First-principles data

At the HSE level, the B_Ga-C_As associate in zinc-blende gallium arsenide shows a binding energy Eb (isolated defects minus complex) for B_Ga (q = 0) + C_As (q = -1) -> (B_Ga-C_As) (q = -1) of -0.35 eV.

According to r²SCAN, a (210) slab of orthorhombic TiGe in #62 (Ge termination above Ti) has a tensile surface stress τ averaged over in-plane directions of 2.6 N/m.

According to r²SCAN, the (211) surface of Zr2Rh in I4/mcm (ending in Rh over Zr) has a surface formation energy of 1.72 J m⁻².

At the r²SCAN level, a (001) slab of tetragonal magnesium germanium phosphide (MgGeP2) in #122 (a half-occupied layer of P termination above MgGe) shows a P surface-atom displacement along the outward normal, referenced to the slab center of 0.08 Å.

According to RPA+ on r2SCAN's orbitals, Ti_i migration in zircon-type hafnium silicate (4+ charge state) (remark: r2SCAN's barrier changed by +0.55 eV from the smaller supercell to the larger, so it may not be converged in the cell's size; this method missed its lab check) has a [0 0 1] migration barrier of 1.27 eV.

At the r2SCAN+rVV10 level, the (110) surface of Cs3SbO3 in P213 (ending in O over CsO2) shows an O surface-atom displacement along the outward normal, referenced to the slab center of -0.34 Å.

According to r²SCAN, the Al_Ga-N_O associate in monoclinic IGZO (InGaZnO4) in #10 (compositionally ordered alloy) (remark: Al_Ga–N_O(+4) has rearranged away from the named sites; Al_Ga–N_O(+4) may not be converged) has a metastable E(4+/3+) - E_VBM of 0.25 eV.

At the r²SCAN level, a statistically disordered mixed crystal of Cu2GeSe0.733S2.267 in #44 shows a mean Cu–Se NN distance of 2.41 Å, a mean Cu–S NN distance of 2.28 Å, a mean Ge–Se NN distance of 2.41 Å and a mean Ge–S NN distance of 2.30 Å.